We ran PBE+D3 on a sheet of CuSn3O4 (remark: doubtful: it includes the strain energy of another functional's geometry) and found that its energy of mixing from SnO and CuO as such sheets is -0.821 meV/atom.